Calculated properties

At the hybrid DFT (HSE06) level, SrB2S4 (space group No. 148) (+2% isotropic strain within the (0001) plane) shows a mean electron mass of 1.36 m_e.
At the DFT (LDA) level, Mo2S2SeTe (space group No. 156) (-3% isotropic strain within the (0001) plane) shows a mean electron mass of 0.50 m_e.
At the optB88-vdW level, Rb6H4ClF (space group C2/m) shows a mean electron mass of 0.50 m_e.
At the DFT-PBEsol level, Mg2SiGeO6 (space group No. 1) (+0.75% uniaxial strain parallel to [001]) (remark: doubtful: it relaxed to a cell whose proportions differ from the given one's by over 8%) shows a mean electron mass of 0.38 m_e.
According to EV93, Pb3In4O9 (space group No. 155) (constrained to the Ba3In4O9 lattice) has a mean electron mass of 0.78 m_e.
At the r2SCAN+D3(BJ) level, C4H10N2O4 (space group No. 56) (ε_biax = +2% in the (010) plane, all other strains zero) shows a mean electron mass of 2.81 m_e.
According to PBEsol+D3(BJ), C8H4N2S2 (space group No. 14) (at 6 gigapascals) has a mean electron mass of 3.74 m_e.
According to DFT (r2SCAN), Pb4Sn2S3Te3 (space group No. 156) has a mean electron mass of 0.15 m_e.
At the AM05 level, SnGeO3 (space group No. 63) shows a mean electron mass of 0.44 m_e.
According to mTASK, LaLiCdAs2 (space group No. 156) has a mean electron mass of 0.61 m_e.
At the DFT-PBEsol level, Sc2Ge2S7 (space group No. 12) shows a mean electron mass of 0.25 m_e.
At the DFT-PBEsol level, LiBaYICl5 (space group No. 1) shows a mean electron mass of 1.75 m_e.